1. splitting of surface-bound CH3CH2I into surface-bound CH3CHI and H on the rhodium (111) surface already carrying 1.9 cyclopentadienyl ligands per square nanometer, supercell area of 1.57 nm²: rev-vdW-DF2 (remark: this method missed its lab check on clean surfaces' barriers; only an estimate, as no saddle converged; a reactant or product has no intact minimum; the clean surface's cell may differ in width; the clean surface's value is doubtful; further bonds break past the saddle) energy of the transition state less that on the clean surface, both relative to the gas 0.23 eV
2. reaction Ru(chd)(CO)3* → Ru(chd)(CO)2* + CO* on Ru(10-15) precovered with 5.9 NH per nm², 1.69 nm² cell, chd: 1,3-cyclohexadiene: RPBE//rev-vdW-DF2 (remark: the layer rearranges into a higher form than its reference, and a lower one may exist; the search may have missed a lower arrangement of the layer; the clean surface was searched harder than the layer; it binds differently on the clean surface) energy of the transition state less that on the clean surface, both relative to the gas 1.11 eV
3. the reaction OH* → H* + O* on Si-terminated tetragonal WSi2(112) precovered with 14.5 O per nm², 1.24 nm² cell: optB88-vdW//rev-vdW-DF2 (remark: the same calculation in rev-vdW-DF2 missed its lab check on clean surfaces' barriers; the layer has a lower arrangement that the search missed; the surface itself rearranges; the layer rearranges into a lower form than its reference; may include a further rebuilding of the surface) energy of the transition state less that on the clean surface, both relative to the gas 0.17 eV
4. reaction Al(CH3)3* → Al(CH3)2* + CH3* on Al-terminated RuAl(100) precovered with 1.9 chd per nm², 1.61 nm² cell, chd: 1,3-cyclohexadiene: optB88-vdW//rev-vdW-DF2 (remark: the same calculation in rev-vdW-DF2 missed its lab check on clean surfaces' barriers; the clean surface's cell may differ in width) energy of the transition state less that on the clean surface, both relative to the gas -0.17 eV
5. surface reaction Al(C2H5)3(a) → Al(C2H5)2(a) + C2H5(a) on Al-terminated Al3Ta(110) with Br preadsorbed at 5.7 atoms nm⁻², supercell area of 1.4 nm²: RPBE//rev-vdW-DF2 (remark: the barrier may be far too high, as the path may not begin at the reactant's lowest pose; the layer rearranges into a higher form than its reference, and a lower one may exist; only an estimate, as no saddle converged; it binds differently on the clean surface; the clean surface's value is doubtful) energy of the transition state less that on the clean surface, both relative to the gas 0.56 eV
6. reaction Ir(MeCp)(chd)* → Ir(cyclo[C(CH2)CHCHCHCH])(chd)* + H* on Ir(211) precovered with 7.7 O per nm², 1.82 nm² cell, chd: 1,3-cyclohexadiene: r²SCAN+rVV10//rev-vdW-DF2 (remark: the same calculation in rev-vdW-DF2 missed its lab check on clean surfaces' barriers; it binds differently on the clean surface) energy of the transition state less that on the clean surface, both relative to the gas 2.00 eV
7. CH3CH2OH* dissociation into CH3CHOH* + H* on the Mo(110) surface at an acac coverage of 2.3 nm⁻², 1.75 nm² cell, acac: acetylacetonate: rev-vdW-DF2 (remark: this method missed its lab check on clean surfaces' barriers; the layer has a lower arrangement that the search missed; the clean surface's cell may differ in width) energy of the transition state less that on the clean surface, both relative to the gas 0.40 eV
8. reaction Co(tmeda)Cl2* → CoCl2* + tmeda* on Si-terminated CoSi2(111) precovered with 16.1 Si per nm², 1.49 nm² cell, tmeda: tetramethylethylenediamine: r²SCAN+rVV10//rev-vdW-DF2 (remark: the same calculation in rev-vdW-DF2 missed its lab check on clean surfaces' barriers; the clean surface was searched harder than the layer; only an estimate, as no saddle converged; a reactant or product has no intact minimum) energy of the transition state less that on the clean surface, both relative to the gas -0.02 eV
9. reaction AlH(CH3)2* → Al(CH3)2* + H* on Al-terminated θ-CuAl2(001) precovered with 2.2 dmap per nm², 1.83 nm² cell, dmap: 1-dimethylamino-2-propoxide: RPBE//rev-vdW-DF2 (remark: the surface itself rearranges; it binds differently on the clean surface; the clean surface's cell may differ in width; the top lies below the separated reactants or products) energy of the transition state less that on the clean surface, both relative to the gas 0.55 eV
10. SiCl4* → SiCl3* + Cl* on Ni/Si-terminated NiSi(111) with 1.9 (Cp) per nm² already adsorbed, supercell area of 1.54 nm²: r²SCAN+rVV10//rev-vdW-DF2 (remark: the same calculation in rev-vdW-DF2 missed its lab check on clean surfaces' barriers; the saddle is mainly another motion than the bond's breaking; the clean surface's cell may differ in width) energy of the transition state less that on the clean surface, both relative to the gas -0.18 eV
11. the reaction TiI4* → TiI3* + I* on Al-terminated γ-TiAl(110) precovered with 8.8 H per nm², 1.37 nm² cell: rev-vdW-DF2 (remark: this method missed its lab check on clean surfaces' barriers; it binds differently on the clean surface; DFT didn't follow the whole path; the clean surface's value is doubtful) energy of the transition state less that on the clean surface, both relative to the gas -1.55 eV
12. SiCl4* → SiCl3* + Cl* on the Si-terminated Mo3Si(110) surface with 3.7 N(CH3)2/nm² preadsorbed, supercell area of 1.35 nm²: RPBE//rev-vdW-DF2 (remark: the search may have missed a lower arrangement of the layer; DFT didn't follow the whole path; the clean surface's value is doubtful) energy of the transition state less that on the clean surface, both relative to the gas 1.84 eV
13. the reaction (Cp)* → cyclo[CCHCHCHCH]* + H* on Si-terminated MnP-type RhSi(011) (axes b < a < c) precovered with 12.6 Si per nm², 1.58 nm² cell: optB88-vdW//rev-vdW-DF2 (remark: the same calculation in rev-vdW-DF2 missed its lab check on clean surfaces' barriers; the barrier may be too high, as the path starts above the reactants' lowest state; the surface itself rearranges; the search may have missed a lower arrangement of the layer; the clean surface was searched harder than the layer) energy of the transition state less that on the clean surface, both relative to the gas 0.08 eV
14. elementary step SiH3CH3* → CH3* + SiH3* on the Si-terminated tetragonal MoSi2(112) slab bearing 4.0 PF3 species per nm², supercell area of 1.24 nm²: rev-vdW-DF2 (remark: this method missed its lab check on clean surfaces' barriers; the layer has a lower arrangement that the search missed; counts from the reactant's rearranged layer; the top may be too high, as its layer is in a higher form than the reactant's; the search may have missed a lower arrangement of the layer; the clean surface was searched harder than the layer; only an estimate, as no saddle converged; it binds differently on the clean surface) energy of the transition state less that on the clean surface, both relative to the gas 0.63 eV
15. reaction NiCp(NO)* → Ni(NO)* + (Cp)* on Ni-terminated δ-Ni2Si(100) (axes b < a < c) precovered with 4.8 I per nm², supercell area of 1.05 nm²: RPBE//rev-vdW-DF2 (remark: the saddle has no imaginary mode on a rigid slab; the clean surface was searched harder than the layer; it binds differently on the clean surface) energy of the transition state less that on the clean surface, both relative to the gas 2.01 eV